Computed values

detailed balance with unit sticking on r²SCAN+rVV10//rev-vdW-DF2 gives Al(acac)(CH3)2 adsorbed on Ru(10-11) (acac: acetylacetonate) (remark: the same calculation in rev-vdW-DF2 missed its lab check on binding energies) a log10(k$_{des}$/s⁻¹) at 200 °C of -17.5, a log10(k$_{des}$/s⁻¹) at 300 °C of -10.7 and a log10(k$_{des}$/s⁻¹) at 400 °C of -6.0. detailed balance with unit sticking on RPBE//rev-vdW-DF2 predicts that MoO$_{2}$Br$_{2}$ on Si-terminated tetragonal MoSi$_{2}$(112) (remark: the same calculation in rev-vdW-DF2 missed its lab check on binding energies; some starts fell apart, so it may be short-lived) has a log10(k$_{des}$/s⁻¹) at 200 °C of 3.7, a log10(k$_{des}$/s⁻¹) at 300 °C of 6.2 and a log10(k$_{des}$/s⁻¹) at 400 °C of 7.9. detailed balance with unit sticking on optB88-vdW//rev-vdW-DF2 predicts that surface-bound SiCl$_{3}$N(CH$_{3}$)$_{2}$ on PtSi (011) in the b < a < c axis setting, Si-terminated (remark: the same calculation in rev-vdW-DF2 missed its lab check on binding energies) has a log10(k$_{des}$/s⁻¹) at 200 °C of 9.0, a log10(k$_{des}$/s⁻¹) at 300 °C of 10.7 and a log10(k$_{des}$/s⁻¹) at 400 °C of 11.8. detailed balance with unit sticking on r²SCAN+rVV10//rev-vdW-DF2 predicts that MoO$_{2}$F$_{2}$ on Mo(111) (remark: the same calculation in rev-vdW-DF2 missed its lab check on binding energies) has a log10(k$_{des}$/s⁻¹) at 200 °C of -46.9, a log10(k$_{des}$/s⁻¹) at 300 °C of -35.6 and a log10(k$_{des}$/s⁻¹) at 400 °C of -27.6. detailed balance with unit sticking on optB88-vdW//rev-vdW-DF2 gives CH$_{3}$Cl/C54-TiSi$_{2}$(111) (Si-terminated) (remark: the same calculation in rev-vdW-DF2 missed its lab check on binding energies) a log10(k$_{des}$/s⁻¹) at 200 °C of 12.1, a log10(k$_{des}$/s⁻¹) at 300 °C of 12.5 and a log10(k$_{des}$/s⁻¹) at 400 °C of 12.8. detailed balance with unit sticking on rev-vdW-DF2 predicts that NH$_{3}$ on Co(0001) (remark: this method missed its lab check on binding energies) has a log10(k$_{des}$/s⁻¹) at 200 °C of 6.8, a log10(k$_{des}$/s⁻¹) at 300 °C of 8.2 and a log10(k$_{des}$/s⁻¹) at 400 °C of 9.2. detailed balance with unit sticking on RPBE//rev-vdW-DF2 gives TaI$_{4}$ on the Al-terminated (110) surface of Al$_{3}$Ta (remark: the same calculation in rev-vdW-DF2 missed its lab check on binding energies) a log10(k$_{des}$/s⁻¹) at 200 °C of -2.0, a log10(k$_{des}$/s⁻¹) at 300 °C of 1.4 and a log10(k$_{des}$/s⁻¹) at 400 °C of 3.8. detailed balance with unit sticking on r²SCAN+rVV10//rev-vdW-DF2 gives Al(CH$_{3}$)$_{2}$Cl on the Al/Ir-terminated (110) surface of IrAl (remark: the same calculation in rev-vdW-DF2 missed its lab check on binding energies) a log10(k$_{des}$/s⁻¹) at 200 °C of -4.2, a log10(k$_{des}$/s⁻¹) at 300 °C of -0.3 and a log10(k$_{des}$/s⁻¹) at 400 °C of 2.4. detailed balance with unit sticking on RPBE//rev-vdW-DF2 gives HCHO adsorbed on Co/Si-terminated CoSi(100) (remark: the same calculation in rev-vdW-DF2 missed its lab check on binding energies) a log10(k$_{des}$/s⁻¹) at 200 °C of 9.2, a log10(k$_{des}$/s⁻¹) at 300 °C of 10.5 and a log10(k$_{des}$/s⁻¹) at 400 °C of 11.4. detailed balance with unit sticking on r²SCAN+rVV10//rev-vdW-DF2 predicts that CHF$_{3}$ on Rh(111) (remark: the same calculation in rev-vdW-DF2 missed its lab check on binding energies; the slab's lower magnetic state isn't used) has a log10(k$_{des}$/s⁻¹) at 200 °C of 12.3, a log10(k$_{des}$/s⁻¹) at 300 °C of 12.6 and a log10(k$_{des}$/s⁻¹) at 400 °C of 12.8. detailed balance with unit sticking on rev-vdW-DF2 predicts that ScCp3 adsorbed on Al/Sc-terminated Al3Sc(111) (remark: this method missed its lab check on binding energies) has a log10(k$_{des}$/s⁻¹) at 200 °C of 2.5, a log10(k$_{des}$/s⁻¹) at 300 °C of 5.1 and a log10(k$_{des}$/s⁻¹) at 400 °C of 6.9. detailed balance with unit sticking on optB88-vdW//rev-vdW-DF2 predicts that NO adsorbed on Al/Ni-terminated NiAl(110) (remark: the same calculation in rev-vdW-DF2 missed its lab check on binding energies) has a log10(k$_{des}$/s⁻¹) at 200 °C of -4.8, a log10(k$_{des}$/s⁻¹) at 300 °C of -1.1 and a log10(k$_{des}$/s⁻¹) at 400 °C of 1.5. detailed balance with unit sticking on r²SCAN+rVV10//rev-vdW-DF2 predicts that CH$_{3}$CH$_{2}$CH$_{2}$CH$_{3}$ on Ir(211) (remark: the same calculation in rev-vdW-DF2 missed its lab check on binding energies) has a log10(k$_{des}$/s⁻¹) at 200 °C of 6.5, a log10(k$_{des}$/s⁻¹) at 300 °C of 8.0 and a log10(k$_{des}$/s⁻¹) at 400 °C of 9.1. detailed balance with unit sticking on r²SCAN+rVV10//rev-vdW-DF2 gives CH$_{3}$CH(CH$_{3}$)CH$_{3}$ on the Hf/N-terminated (100) surface of HfN (remark: the same calculation in rev-vdW-DF2 missed its lab check on binding energies; the program warned about an electronic state) a log10(k$_{des}$/s⁻¹) at 200 °C of 9.9, a log10(k$_{des}$/s⁻¹) at 300 °C of 10.8 and a log10(k$_{des}$/s⁻¹) at 400 °C of 11.5. detailed balance with unit sticking on rev-vdW-DF2 predicts that Al(CH$_{3}$)Cl$_{2}$ adsorbate on Al-terminated γ-TiAl (110) (remark: this method missed its lab check on binding energies) has a log10(k$_{des}$/s⁻¹) at 200 °C of -0.5, a log10(k$_{des}$/s⁻¹) at 300 °C of 2.5 and a log10(k$_{des}$/s⁻¹) at 400 °C of 4.6. detailed balance with unit sticking on RPBE//rev-vdW-DF2 predicts that Al(EtCp)I2 adsorbed on Al/Co-terminated CoAl(110) (remark: the same calculation in rev-vdW-DF2 missed its lab check on binding energies; a bond is so stretched that an adsorbate may be little more than its pieces; some starts fell apart, so it may be short-lived) has a log10(k$_{des}$/s⁻¹) at 200 °C of 1.6, a log10(k$_{des}$/s⁻¹) at 300 °C of 4.7 and a log10(k$_{des}$/s⁻¹) at 400 °C of 6.9. detailed balance with unit sticking on optB88-vdW//rev-vdW-DF2 gives Ni(tmeda)Cl2 adsorbed on Ni/Si-terminated NiSi(111) (tmeda: tetramethylethylenediamine) (remark: the same calculation in rev-vdW-DF2 missed its lab check on binding energies) a log10(k$_{des}$/s⁻¹) at 200 °C of -7.4, a log10(k$_{des}$/s⁻¹) at 300 °C of -3.2 and a log10(k$_{des}$/s⁻¹) at 400 °C of -0.3. detailed balance with unit sticking on RPBE//rev-vdW-DF2 gives SiBr$_{2}$ on the Si-terminated (10$\bar{1}$2) surface of NbSi$_{2}$ (remark: the same calculation in rev-vdW-DF2 missed its lab check on binding energies) a log10(k$_{des}$/s⁻¹) at 200 °C of 4.2, a log10(k$_{des}$/s⁻¹) at 300 °C of 6.4 and a log10(k$_{des}$/s⁻¹) at 400 °C of 7.9. detailed balance with unit sticking on optB88-vdW//rev-vdW-DF2 predicts that N2 adsorbed on Ni-terminated δ-Ni2Si(100) (axes b < a < c) (remark: the same calculation in rev-vdW-DF2 missed its lab check on binding energies) has a log10(k$_{des}$/s⁻¹) at 200 °C of 6.3, a log10(k$_{des}$/s⁻¹) at 300 °C of 7.8 and a log10(k$_{des}$/s⁻¹) at 400 °C of 8.8. detailed balance with unit sticking on RPBE//rev-vdW-DF2 predicts that AlH$_{2}$I on the Al-terminated (100) surface of RuAl (remark: the same calculation in rev-vdW-DF2 missed its lab check on binding energies) has a log10(k$_{des}$/s⁻¹) at 200 °C of -3.0, a log10(k$_{des}$/s⁻¹) at 300 °C of 0.6 and a log10(k$_{des}$/s⁻¹) at 400 °C of 3.1. detailed balance with unit sticking on r²SCAN+rVV10//rev-vdW-DF2 predicts that HCHO on Si-terminated tetragonal WSi$_{2}$(112) (remark: the same calculation in rev-vdW-DF2 missed its lab check on binding energies) has a log10(k$_{des}$/s⁻¹) at 200 °C of -4.0, a log10(k$_{des}$/s⁻¹) at 300 °C of -0.3 and a log10(k$_{des}$/s⁻¹) at 400 °C of 2.3. detailed balance with unit sticking on r²SCAN+rVV10//rev-vdW-DF2 predicts that BH2OC(CH3)(CHC(CH3)(O)) adsorbed on Cu(111) (remark: the same calculation in rev-vdW-DF2 missed its lab check on binding energies) has a log10(k$_{des}$/s⁻¹) at 200 °C of 10.6, a log10(k$_{des}$/s⁻¹) at 300 °C of 11.7 and a log10(k$_{des}$/s⁻¹) at 400 °C of 12.5. detailed balance with unit sticking on optB88-vdW//rev-vdW-DF2 gives SiI$_{4}$ adsorbed on the Si-terminated TiSi(210) surface (b < c < a) (remark: the same calculation in rev-vdW-DF2 missed its lab check on binding energies; an adsorbate has partly split; some starts fell apart, so it may be short-lived) a log10(k$_{des}$/s⁻¹) at 200 °C of -14.7, a log10(k$_{des}$/s⁻¹) at 300 °C of -9.3 and a log10(k$_{des}$/s⁻¹) at 400 °C of -5.6.